Task: estimate the r2SCAN+rVV10 result for K incorporated on the Ge sublattice in cristobalite-like germanium diselenide [No. 122] (remark: this charge state isn't settled).
Answer: nearest-neighbour K–Se distance, charge state +3 3.12 Å, K off-site displacement, q = +3 2.25 Å, nearest-neighbour K–Se distance, charge state +2 3.09 Å, K off-site displacement, q = +2 2.28 Å, nearest-neighbour K–Se distance, charge state +1 3.06 Å and K off-site displacement, q = +1 2.57 Å